When a Zn atom (neighbours O at 1.92, 1.92 and 2.05 Å; H at 1.63 Å; nearest metal Zn at 2.60 Å; 1.63 Å from the defect) at an O vacancy with one H 3.9 Å away (charge -1; as H on metal; the missing O was bonded to 4 Zn; the metals nearest to the vacant site are Zn at 1.6 Å, Zn at 1.8 Å, Zn at 1.9 Å, Zn at 2.1 Å and Zn at 2.9 Å) in amorphous Ga-Zn oxide (Ga:Zn = 1:2) is calculated with HSE06 ΔSCF on r2SCAN geometries (remark: not checked against measurements; a learned potential made the glass; it may ionize in a larger cell; metals trap two of the electrons, and in HSE06 such forms are almost never as stable as charge +1; without the cell's charged background, about 0.2 eV higher per unit of positive charge), the ΔBE(Zn 2p) relative to the Zn mean in the defect-free film is -0.17 eV.
When a Zn atom (neighbours O at 1.90, 1.92 and 1.94 Å; nearest metal Zn at 2.77 Å; 2.52 Å from the defect) at an O vacancy (charge +2; the missing O was bonded to 2 In and 1 Zn; nearest metals In at 2.2 Å, In at 2.3 Å, Zn at 2.5 Å, Zn at 2.9 Å and Ga at 3.5 Å) in amorphous In-Ga-Zn-O (In:Ga:Zn = 2:1:2) is calculated with r2SCAN ΔSCF (remark: not checked against measurements; a learned potential made the glass; without the cell's charged background, about 0.2 eV higher per unit of positive charge), the ΔBE(Zn 2p) relative to the Zn mean in the defect-free film is 1.17 eV.
We ran LAK ΔSCF on r2SCAN geometries on a Zn atom (neighbours O at 1.90, 1.92 and 2.00 Å; H at 1.69 Å; nearest metal Zn at 2.77 Å; 1.69 Å from the defect) at interstitial H (charge -1; as H on metal; nearest metals Zn at 1.7 Å, Ga at 1.8 Å, Zn at 2.2 Å, Zn at 3.0 Å and Zn at 3.1 Å) in amorphous Ga-Zn oxide (Ga:Zn = 1:5) (remark: not checked against measurements; a learned potential made the glass; usually not the lowest form at this charge; without the cell's charged background, about 0.2 eV higher per unit of positive charge) and found that its ΔBE(Zn 2p) relative to the Zn mean in the defect-free film is -0.26 eV.
We ran LAK ΔSCF on r2SCAN geometries on the nearest metal to an H on metal at an O vacancy holding two H (charge +2) in amorphous InZnO_x (In/Zn = 1/2) (remark: not checked against measurements; a learned potential made the glass; without the cell's charged background, about 0.2 eV higher per unit of positive charge) and found that its mean Zn 2p core-level binding-energy shift over 6 Zn sites (relative to the Zn mean in the defect-free film) is 0.44 eV, its lowest Zn 2p chemical shift from the mean zinc binding energy in the defect-free film (6 sites where the atom is zinc) is 0.32 eV and its ΔBE(Zn 2p) relative to the Zn mean in the defect-free film (max of 6 Zn sites) is 0.64 eV.
We ran HSE06 ΔSCF on r2SCAN geometries on a Zn atom (neighbours O at 1.92, 1.92, 2.03 and 2.23 Å; nearest metal In at 3.08 Å; 2.61 Å from the defect) at an O vacancy (charge +2; the missing O was bonded to 1 In, 1 Ga and 2 Zn; nearest metals In at 2.2 Å, Zn at 2.3 Å, Ga at 2.5 Å, Zn at 2.6 Å and In at 3.6 Å) in amorphous In-Ga-Zn-O (In:Ga:Zn = 3:2:1) (remark: not checked against measurements; a learned potential made the glass; includes a lasting rearrangement of the glass; without the cell's charged background, about 0.2 eV higher per unit of positive charge) and found that its ΔBE(Zn 2p) relative to the Zn mean in the defect-free film is 0.63 eV.
We ran r2SCAN ΔSCF on a Zn atom (with a share of the trapped electrons; neighbours O at 1.98, 2.06 and 2.13 Å; nearest metal Ga at 2.44 Å; 1.72 Å from the defect) at an O vacancy holding one H (charge -1; as H on metal; the missing O was bonded to 2 Ga and 2 Zn; nearest metals Ga at 1.6 Å, Zn at 1.7 Å, Zn at 2.0 Å, Ga at 2.5 Å and Zn at 3.4 Å) in melt-quenched amorphous InGaZnO4 (quench rate 3 K/ps) (remark: not checked against measurements; a learned potential made the glass; it may ionize in a larger cell; metals trap two of the electrons, and in HSE06 such forms are almost never as stable as charge +1; without the cell's charged background, about 0.2 eV higher per unit of positive charge) and found that its ΔBE(Zn 2p) relative to the Zn mean in the defect-free film is -0.10 eV.
We ran LAK ΔSCF on r2SCAN geometries on a Zn atom (neighbours O at 1.91, 1.96, 2.02 and 2.05 Å; nearest metal Ga at 2.72 Å) in amorphous GaZnO_x (Ga/Zn = 5/1) (quenched structure 6, no defects) (remark: not checked against measurements; a learned potential made the glass) and found that its ΔBE(Zn 2p) relative to the Zn mean in the defect-free film is 0.01 eV.
When a Zn atom (neighbours O at 1.96, 1.97, 2.02 and 2.06 Å; nearest metal Zn at 2.67 Å) in amorphous In-Ga-Zn-O (In:Ga:Zn = 2:1:3) (quenched structure 3, no defects) is calculated with LAK ΔSCF on r2SCAN geometries (remark: not checked against measurements; a learned potential made the glass), the ΔBE(Zn 2p) relative to the Zn mean in the defect-free film is 0.37 eV.